crystal, symmetry, system, method, remark, total magnetization of the cell [μB], maximum site-projected spin moment [μB]
CuCrS2, R3m, "Sn substituting for Cr, 1 in 7", PBE, -, 17, 2.982
4H-ZnS, P63mc, "neutral Zn vacancy (site 2 of 2), 32-atom cell", LDA, "doubtful: the moment doesn't fit the electron count, so bands are partly filled on this k-mesh", 0.631, 0.117
tetragonal potassium aluminum fluoride KAlF₄, P4/mbm, "neutral Al vacancy, 24-atom cell", PBE+D3, -, 3, 0.724
C, -, "B on a lattice site in a sheet, under +2% of biaxial strain in its plane, 12.5% B", LDA, doubtful, 0.110, 0.010
Li2Be2GeS, P4mm, "neutral Ge vacancy, 24-atom cell", PBE, "doubtful: the moment doesn't fit the electron count, so bands are partly filled on this k-mesh", 0.889, 0.029
monoclinic ordered Si₂.₅Ge₀.₅N₄, Pm, "neutral N vacancy (site 2 of 8), 28-atom cell", rSCAN, -, 1, 0.236
hexagonal niobium tin sulfide NbSnS₂, P6₃/mmc, "Mn dopant on a Sn site, 1 in 8", HSEsol, -, 3.063, 4.470
rhombohedral Sr₃As₂O₈, R-3m, "Sn dopant on an As site, 1 in 4", RPBE, -, 1, 0.269
trigonal Mg₂H₂O₃, P-3m1, "P dopant on an O site (6-fold site), 1 in 12", r2SCAN+D4, -, 1, 0.324
monoclinic Sn₄VS₅Se₅, Cm, "Cl dopant on a S site (site 5 of 5), 20% Cl", r²SCAN, -, 1.997, 1.769
trigonal CO₂, P3₁21, "B dopant on a C site, 1 in 18", r²SCAN, -, 1, 0.092
FeSi-type OsSi, -, "neutral Si vacancy, 32-atom cell", LDA, -, 0.019, 0.005
Al7P4As3, R3m, "Sn substituting for P (site 1 of 4), 8.33% Sn", r2SCAN+D3(BJ), "doubtful: the moment doesn't fit the electron count, so bands are partly filled on this k-mesh", 0.555, 0.115
rhombohedral GaAl₃As₃Bi, R3m, "neutral Ga vacancy, 32-atom cell", r²SCAN, "doubtful: the moment doesn't fit the electron count, so bands are partly filled on this k-mesh", 1.223, 0.183
trigonal ordered MoS₀.₅Te₁.₅, P3m1, "Sb dopant on a Te site (site 3 of 3), 16.7% Sb", LDA, doubtful, 0.200, 0.136
rhombohedral yttrium zinc gallium oxide YZnGaO₄, R3m, "Ag dopant on a Zn site, 1 in 4", PBEsol, -, 1, 0.386